Computed values

crystal & case & method & remark & result \\
\hline
Si(100)-(2×1) with H-Si-Si-H surface dimers & reaction Si-H* + SiMe3(OEt) → Si-SiMe3* + EtOH (ligand exchange on a hydrogen-ended surface), 1.18 nm² cell & RPBE//r2SCAN+rVV10 & not checked against measurements & adsorption energy before reaction (negative if bound) 0.30 eV; reaction energy (from the separated reactants to the separated products) 0.91 eV; reaction energy (from the separated reactants to the adsorbed products, before desorption) 1.26 eV; desorption energy of the gaseous product -0.35 eV \\
α-cristobalite SiO2(101) with 2.4 OSiMe3 and 2.4 OH per nm² & reaction O-H* + HfCl4 → O-HfCl3* + HCl (first ligand exchange), 1.63 nm² cell & HSE06-D3(BJ)//r2SCAN+rVV10 & not checked against measurements & adsorption energy before reaction (negative if bound) -1.08 eV; reaction energy (from the separated reactants to the separated products) -0.29 eV; reaction energy (from the separated reactants to the adsorbed products, before desorption) -0.66 eV; desorption energy of the gaseous product 0.38 eV \\
2×1-reconstructed Si$_{0.5}$Ge$_{0.5}$(100) surface, one H per dimer atom & etch step (*Ge)2(*SiH)GeH + Cl2(g) → (*Ge)(*SiH)GeHCl + *GeCl (Cl2 breaking the Ge-Ge back bond), 1.22 nm² cell & rev-vdW-DF2//r2SCAN+rVV10 & not checked against measurements; one random arrangement of the alloy & adsorption energy before reaction (negative if bound) -0.33 eV; reaction energy (from the separated reactants to the product) -1.79 eV \\